crystal; system; theory; remark; electron Schottky barrier height with polarization pointing away from the interface [eV]; electron SBH at the interface on the head side of the polarization vector [eV]; hole barrier height for polarization directed away from the interface [eV]; hole Schottky barrier height with polarization pointing toward the interface [eV]
WZ GaN(0001) between (0001)-oriented rhenium plates with no voltage across them; 8 cation planes thick, hcp Re strained to fit the film, abrupt single-domain model; r2SCAN+rVV10; "the same calculation in HSE06 missed its lab check; in GaN, electron barriers came out too high and hole barriers too low"; 0.32; 1.24; 1.98; 1.06
a shorted capacitor of wurtzite AlN (0001) between Hf-ended HfN(111) electrodes; 8 cation planes thick, rock-salt HfN strained to fit the film, abrupt single-domain model; HSE06 band edges on the r2SCAN+rVV10 line-up; this method missed its lab check; 0.75; 2.39; 4.96; 3.32
shorted ferroelectric capacitor with P4mm PbTiO3(001) meeting the terminal Rh plane of RhAl(001) at both interfaces; 16 cation planes thick, ending in TiO2 below and PbO above, CsCl-type RhAl strained to fit the film, abrupt single-domain model, polarized away from the top interface; TASK on r2SCAN+rVV10 geometries; "the same calculation in HSE06 missed its lab check; the electrode is strained by up to 7.8%; carriers spilled into the film in r2SCAN+rVV10, so barriers and fields reflect a pinned band edge, not the interface"; 0.99; -0.36; 1.52; 2.86
Pca2_1 ZrO2(111) ferroelectric capacitor with Cu(111) electrodes under short-circuit boundary conditions; film: 6 cation layers, single domain, electrodes: FCC Cu strained to film, interfaces: abrupt, polarization reference: cubic fluorite; PBEsol on r2SCAN+rVV10 geometries; "the same calculation in HSE06 missed its lab check; the electrode is strained by up to 5.3%"; 1.28; 1.13; 2.56; 2.70